Calculated properties

compound	case	method	remark	result
amorphous gallium zinc oxide with an atomic Ga:Zn ratio of 1:5	Zn atom (bonded to 4 O at 1.92 to 2.01 Å), quenched sample no. 1, free of defects	r2SCAN	such values missed their lab check; a learned potential made the glass; the sign means little, as η is near 1	QCC C_Q for Zn-67 15.3 MHz; quadrupolar asymmetry 0.96
a-InGaZnO4 (cooling rate 3 K/ps)	O atom (bonded to 2 In, 1 Ga and 1 Zn; 3.24 Å from the defect) at interstitial H (charge -1; as H on metal; nearest metals Zn at 1.5 Å, Ga at 2.5 Å, Ga at 2.7 Å, In at 2.9 Å and Ga at 3.0 Å)	r2SCAN	not checked against measurements; a learned potential made the glass; usually not the lowest form at this charge; includes a lasting rearrangement of the glass; without the cell's charged background, about 0.2 eV higher per unit of positive charge; with the core hole its sign may differ	initial-state ΔBE(O 1s) vs. the O mean in the defect-free film -0.05 eV; initial-state chemical shift of the O 1s XPS binding energy from the same atom's defect-free value -0.02 eV
bare NiSi(010), in the setting Pnma, whose b is the shortest axis	surface Ni atom (bonded to 6 Si, and to Si of the adsorbate; 1.3 Å below the adsorbate-free surface's top heavy atom) beside reacted SiH2 (split into SiH (on Ni and Si) and H (on Ni)), coverage 0.89 per nm²	r²SCAN+rVV10	the thin slab distorts; the surface is metastable, as it has a lower form; other products may be lower	shortest Ni-Si bond distance 2.35 Å; longest Ni–Si bond length 2.56 Å; bond length between surface Ni and adsorbate Si 2.41 Å
adsorbate-free Mo(110)	surface Mo atom (bonded to 10 Mo, and to N of the adsorbate; 0.2 Å above the adsorbate-free surface's top heavy atom; one of 3 alike) beside intact adsorbed HfCp(NMe2)3, coverage = 0.89/nm2	PBEsol ΔSCF on r²SCAN+rVV10 geometries	its lab check passed, but had no case like this	Mo 3d5/2 binding energy (referenced to the Fermi level, calibrated to one measured line) 227.84 eV; Mo 3d5/2 BE shift from the substrate signal -0.05 eV
SiO2/Si(110)	O vacancy (charge 0; 2.5 Å into the amorphous SiO2 from the interface; nearest its centre are Si at 1.3 Å, Si at 1.5 Å and O at 2.1 Å) in a stack	PBEsol on HSE06 geometries	atoms' shifts narrowly missed their lab check; one small model of the interface	defect-induced O 1s core-level binding-energy shift without final-state effects, for an individual atom 2.7 Å from the defect centre -0.08 eV; defect-induced O 1s core-level binding-energy shift without final-state effects, for an individual atom 3.1 Å from the defect centre 0.12 eV; defect-induced O 1s core-level binding-energy shift without final-state effects, for an individual atom 3.2 Å from the defect centre 0.09 eV; defect-induced Si 2p core-level binding-energy shift without final-state effects, for an individual atom 3.2 Å from the defect centre -0.04 eV; defect-induced Si 2p core-level binding-energy shift without final-state effects, for an individual atom 3.3 Å from the defect centre 0.00 eV; defect-induced O 1s core-level binding-energy shift without final-state effects, for an individual atom 3.5 Å from the defect centre -0.05 eV
surface reaction CCHCHC(C)C_ads → CCHCHCC_ads + C_ads over Ru(0001)	-	rev-vdW-DF2	not checked against measurements	ΔE of reaction with adsorbates at infinite separation -0.21 eV
gas-phase reaction Sn(NEtMe)2 → Sn(NEtMe) + NEtMe	-	a collision-limit estimate on r²SCAN-D4//PBE0-D3(BJ)	not checked against measurements	log10 k_∞ (s⁻¹), upper bound, 200 °C -4.7; log10 k_∞ (s⁻¹), upper bound, 300 °C -0.3; log10 k_∞ (s⁻¹), upper bound, 400 °C 2.8
α-quartz SiO2	H–O complex (H(i)–O(i)), charge 0, spin 1/2, about C1 symmetry, nucleus: Si with 4 O at 1.60 to 1.61 Å, 2.9 Å from the atom with the most spin	DD-PBE0 on HSE06 geometries	-	site spin magnetisation (Voronoi-cell integration) -0.002 electrons
aqueous conversion of [Ta(H2PO2)(OH)4(H2O)] (octahedral, singlet, ligand bound by 1 O) to [TaO(H2PO2)(OH)2(H2O)] (square pyramidal, singlet, ligand bound by 1 O)	balanced by liquid water; ligand, in any protonation state: hypophosphite	PBE0-D3(BJ)/SMD//B3LYP-D4 with no outer waters	not checked against measurements	standard free energy change ΔG° at 25 °C 19.9 kJ mol⁻¹
m-ZrO2	C–H complex (C(O)–H(i)), charge +1, at a 3-fold site of O, C1 symmetry, local vibrational mode: the highest of 3, mainly a stretch of C-H	HSE06 at r²SCAN's lattice	-	harmonic vibrational frequency 3110 cm^-1
In in place of one Ti atom 1.3 Å below the Al-terminated γ-TiAl(110) surface	indices of the four-atom cell	RPBE on rescaled rev-vdW-DF2 geometries	the same calculation in rev-vdW-DF2 missed its lab check on pure metals	energy change on replacing one titanium atom with indium drawn from gaseous InH3 less 3/2 H2, the removed atom going to solid titanium -1.37 eV; E_seg (vs. equivalent site 4.2 Å deep, negative when this site is preferred) -0.66 eV
amorphous phase of In-Ga-Zn-O with 3:2:1 cation stoichiometry	In atom (neighbours O at 2.11, 2.16, 2.17, 2.18 and 2.21 Å; H at 2.00 Å; nearest metal Ga at 3.06 Å; 1.97 Å from the defect) at an O vacancy holding one H (charge 0; as H on metal; the missing O was bonded to 2 In and 1 Ga; nearest metals Ga at 1.9 Å, In at 2.0 Å, In at 2.3 Å, Ga at 3.3 Å and Zn at 3.4 Å)	HSE06 on r²SCAN geometries	a learned potential made the glass; it may ionize in a larger cell; this form is never the stable one in HSE06	site-projected s spin magnetisation (PAW sphere) 0.009 electrons; p-orbital spin population in the atom's PAW sphere 0.012 electrons; n_d↑ − n_d↓ in the atom's PAW sphere 0.004 electrons
a-HfO2 with a surface OH coverage of 6.7 per nm²	reaction OH* + nPrCOOH → C4H7O2* + H2O (nPrCOOH = butanoic acid), A = 1.19 nm², P = 10 Pa	transition-state theory on ωB97M-V//r²SCAN+rVV10	r2SCAN+rVV10 missed its lab check on sticking probabilities; an upper limit; no saddle was found; one patch of a glass that a learned potential made; other bonds change too; with estimated vibrations	common logarithm of the net per-site reaction rate in s⁻¹ at 150 °C, competition from other reactions ignored 4.4; common logarithm of the net per-site reaction rate in s⁻¹ at 250 °C, competition from other reactions ignored 4.4; common logarithm of the net per-site reaction rate in s⁻¹ at 350 °C, competition from other reactions ignored 4.4; common logarithm of the net per-site reaction rate in s⁻¹ at 450 °C, competition from other reactions ignored 4.3
La-doped wurtzite ZnO with La on 8.33% of cation sites and charge-compensating vacancies on 4.17% of cation sites	no applied stress, one SQS realization with cell contents Zn42La4O48	LDA	not checked against measurements	v_L along c at constant D 6.13 km s⁻¹
the gas-phase reaction GeH2Et2 → GeHEt2 + H	-	a collision-limit estimate on PBE0-D3(BJ)	not checked against measurements	log10 k_∞ (s⁻¹), upper bound, 200 °C -20.6; log10 k_∞ (s⁻¹), upper bound, 300 °C -14.0; log10 k_∞ (s⁻¹), upper bound, 400 °C -9.4
amorphous phase of In-Ga-Zn-O with 2:3:1 cation stoichiometry	O atom (bonded to 3 In and 1 Ga; 3.33 Å from the defect) at interstitial H (charge +1; as a hydroxyl; nearest metals Ga at 2.4 Å, Ga at 2.7 Å, In at 2.7 Å, Zn at 2.8 Å and Ga at 2.9 Å)	r2SCAN	not checked against measurements; a learned potential made the glass; without the cell's charged background, about 0.2 eV higher per unit of positive charge; with the core hole its sign may differ	initial-state ΔBE(O 1s) vs. the O mean in the defect-free film 0.35 eV; initial-state chemical shift of the O 1s XPS binding energy from the same atom's defect-free value 0.02 eV